| crystal | system | functional | remark | thermochemical threshold energy at 0 K [eV] |
|---|---|---|---|---|
| the gas-phase dissociative ionization e⁻ + CrI → Cr + I⁺ + 2 e⁻ | - | B2GP-PLYP-D3(BJ)//ωB97X-D3(BJ) | not checked against measurements; includes a large, rough spin-orbit shift | 12.99 |
| dissociative attachment process e + TiHCl → Cl + TiH⁻ in the gas phase | - | r2SCAN-D4//ωB97X-D3(BJ) | not checked against measurements | 4.30 |
| electron-impact dissociative attachment of IrCl2 gas forming IrCl and Cl⁻ | - | r2SCAN-D4//ωB97X-D3(BJ) | not checked against measurements | 0.61 |
| the gas-phase dissociative ionization e⁻ + SnMe(NMe2) → Sn(NMe2)⁺ + CH3 + 2 e⁻ | - | PBE0-D3(BJ)//ωB97X-D3(BJ) | not checked against measurements | 8.73 |
| the gas-phase dissociative ionization e⁻ + RuF2(CO)2 → RuF2(CO)⁺ + CO + 2 e⁻ | - | B2GP-PLYP-D3(BJ)//ωB97X-D3(BJ) | not checked against measurements; a ground state's spin is unsure | 10.86 |
| electron-impact ion-pair formation from gas-phase BBrI giving BBr⁺ and I⁻ | - | r2SCAN-D4//ωB97X-D3(BJ) | not checked against measurements | 8.71 |
| ionizing collision of an electron with a free InH3 molecule producing InH2 + H⁺ + 2e | - | CCSD(T)//ωB97X-D3(BJ) | not checked against measurements | 16.64 |
| the gas-phase dissociative electron attachment e⁻ + WClBr3 → WClBr2⁻ + Br | - | r2SCAN-D4//ωB97X-D3(BJ) | not checked against measurements | 1.58 |
| gas-phase ion-pair formation e⁻ + SiH(NEt2) → Si(NEt2)⁺ + H⁻ + e⁻ | - | B2GP-PLYP-D3(BJ)//ωB97X-D3(BJ) | not checked against measurements | 8.67 |
| gas-phase dissociative ionization e⁻ + Zr(NH2)2(NMe2)2 → Zr(NH2)2(NMe2)⁺ + NMe2 + 2 e⁻ | - | ωB97M-V//ωB97X-D3(BJ) | not checked against measurements | 9.23 |
| gas-phase ion-pair formation e⁻ + Ni(CO)(CNMe) → Ni(CNMe)⁻ + CO⁺ + e⁻ | CNMe: methyl isocyanide | CCSD(T)//ωB97X-D3(BJ) | not checked against measurements; some of this molecule's thresholds have a large triples correction | 16.23 |
| gas-phase dissociative ionization e⁻ + ZnEt2(py) → ZnEt(py) + C2H5⁺ + 2 e⁻ | py: pyridine | r2SCAN-D4//ωB97X-D3(BJ) | not checked against measurements | 10.68 |
| gas-phase dissociative electron attachment e⁻ + Me2C=CH2 → CH3C(CH2)2⁻ + H | parent molecule: isobutene | PBE0-D3(BJ)//ωB97X-D3(BJ) | not checked against measurements | 3.19 |
| the gas-phase dissociative ionization e⁻ + NbO2(OH) → NbO(OH)⁺ + O + 2 e⁻ | - | r2SCAN-D4//ωB97X-D3(BJ) | not checked against measurements | 14.17 |
| gas-phase dissociative ionization e⁻ + MoCl4(NEtMe) → MoCl3(NEtMe) + Cl⁺ + 2 e⁻ | - | r2SCAN-D4//ωB97X-D3(BJ) | not checked against measurements | 15.58 |
| gas-phase reaction e + RuH(PF3)2 → PF3⁺ + RuH(PF3) + 2e | - | B2GP-PLYP-D3(BJ)//ωB97X-D3(BJ) | not checked against measurements | 13.05 |
| gas-phase dissociative electron attachment e⁻ + GeMe(NH2)3 → Ge(NH2)3⁻ + CH3 | - | r2SCAN-D4//ωB97X-D3(BJ) | not checked against measurements | 1.62 |
| the gas-phase dissociative ionization e⁻ + AlH2(AsH3) → AlH2 + AsH3⁺ + 2 e⁻ | - | PBE0-D3(BJ)//ωB97X-D3(BJ) | not checked against measurements | 10.22 |
| gas-phase ion-pair formation e⁻ + nPrCHO → CH3CH2CHCHO⁺ (rearranged) + H⁻ + e⁻ | parent molecule: butanal | r2SCAN-D4//ωB97X-D3(BJ) | not checked against measurements | 9.76 |
| the gas-phase dissociative ionization e⁻ + GeMe3(CF3) → GeMe3 + CF3⁺ + 2 e⁻ | - | r2SCAN-D4//ωB97X-D3(BJ) | not checked against measurements | 12.41 |
| gas-phase dipolar dissociation e⁻ + Pd(PF3) → Pd⁺ + PF3⁻ + e⁻ | - | r2SCAN-D4//ωB97X-D3(BJ) | not checked against measurements | 10.94 |
| the gas-phase dissociative ionization e⁻ + AlF(OH)2 → Al(OH)2⁺ + F + 2 e⁻ | - | CCSD(T)//ωB97X-D3(BJ) | not checked against measurements; a structure keeps a stray imaginary mode | 14.05 |
| electron-impact ion-pair formation from gas-phase SbF2Cl giving SbF2⁺ and Cl⁻ | - | B2GP-PLYP-D3(BJ)//ωB97X-D3(BJ) | not checked against measurements | 8.68 |
| gas-phase dissociative ionization e⁻ + WF5(OEt) → WF4(OEt) + F⁺ + 2 e⁻ | - | ωB97M-V//ωB97X-D3(BJ) | not checked against measurements | 22.29 |
| electron-impact dissociative attachment of WCl6 gas forming WCl5 and Cl⁻ | - | r2SCAN-D4//ωB97X-D3(BJ) | not checked against measurements | -1.11 |
| ionizing collision of an electron with a free CoHF2 molecule producing CoF2 + H⁺ + 2e | - | PBE0-D3(BJ)//ωB97X-D3(BJ) | not checked against measurements | 14.81 |
| gas-phase dissociative electron attachment e⁻ + Cu(OtBu) → Cu⁻ + OtBu | - | ωB97M-V//ωB97X-D3(BJ) | not checked against measurements | 1.56 |
| gas-phase dissociative ionization e⁻ + RuCp2 → RuCp + Cp⁺ + 2 e⁻ | - | B2GP-PLYP-D3(BJ)//ωB97X-D3(BJ) | not checked against measurements | 14.48 |
| the gas-phase dissociative ionization e⁻ + NH2Cl → NH2 + Cl⁺ + 2 e⁻ | - | B2GP-PLYP-D3(BJ)//ωB97X-D3(BJ) | not checked against measurements | 15.32 |
| dissociative (e,2e) reaction of gas-phase TaH yielding Ta⁺ and atomic H | - | PBE0-D3(BJ)//ωB97X-D3(BJ) | not checked against measurements; includes a large, rough spin-orbit shift; a ground state's spin is unsure; an atom's spin-orbit lowering may be too small | 9.71 |
| the gas-phase dissociative electron attachment e⁻ + CuCp(thf) → CuCp⁻ + THF | thf: tetrahydrofuran | ωB97M-V//ωB97X-D3(BJ) | not checked against measurements; a structure keeps a stray imaginary mode | 0.33 |
| gas-phase dissociative ionization e⁻ + Mo(NtBu)2Me → Mo(NtBu)2⁺ + CH3 + 2 e⁻ | - | PBE0-D3(BJ)//ωB97X-D3(BJ) | not checked against measurements | 9.05 |